Ge2C3 (Imm2) by rev-vdW-DF2 → atomic volume 11.2 A^3/atom
Cd2Cu2PAs (P-6m2) by r2SCAN meta-GGA → heat of formation 0.02 eV per atom
Rb2ReCl6 (Fm-3m) by HSE06 hybrid DFT → magnetic moment 0.33 μB per atom
ordered MgS₀.₂₅Se₀.₅Te₀.₂₅ (C222) by DFT (PBEsol) → calculated minimum direct band gap 2.241 eV
LiTlO (C2/m) by M06-SX → calculated E_gap 1.07 eV
BeZn3Se4 (P-43m), +3% uniaxial strain along [001] by DD-r²SCANH → calculated E_gap 3.26 eV
C₂₀H₂₄N₄O₁₀ (P-1) by r²SCAN+rVV10 (remark: doubtful) → average electron effective mass 5.14 m₀
Na₂MnS₂ (Ibam) by DFT (PBEsol) (remark: not the ground state) → lowest Γ-point phonon frequency excluding acoustic modes (imaginary reported as negative) 62.80 cm-1
LaScH₂I₄ (C2/m) by rVV10 (remark: doubtful) → average electron effective mass 1.92 m₀
MoMn₂Al₅ (I4/mmm) by HSEsol → mean density of states in a window of roughly ±0.2 eV centred on EF 0.311 states/eV per atom, spin polarization around the Fermi energy -4.26 %, largest single-site spin moment (m_max) 3.543 Bohr magnetons
CaCu₄In (F-43m) by HSE06 hybrid DFT → calculated E_gap 0.00 eV
LiYO2 (P4/nmm), on the lattice of LiBiO2 by DFT-LDA (remark: doubtful) → reciprocal of the direction-averaged inverse hole effective mass 3.013 m₀
Ce2PdIn8 (P4/mmm), at 2 GPa by DFT (PBEsol) → magnetic moment 0.10 μB per atom
Hf₂FeN (P6₃/mmc) by LDA (VWN) → mean density of states in a window of roughly ±0.2 eV centred on EF 0.491 states/eV per atom, spin polarization around the Fermi energy 0.78 %, largest single-site spin moment (m_max) 1.092 Bohr magnetons
Cu₂CdSnS₃Se (Cm), ordered Cm structure with 67% unlike-atom pairs by HSE06 hybrid DFT → calculated E_gap 1.01 eV
2H delafossite CuAlO₂, +6.75% [1-100]/[0001] shear strain by HSE06+BSE → electron–hole binding energy of the lowest direct excitonic state 0.626 eV, lowest bright exciton energy 3.594 eV, refractive index n at 589 nm with electron-hole interaction 2.445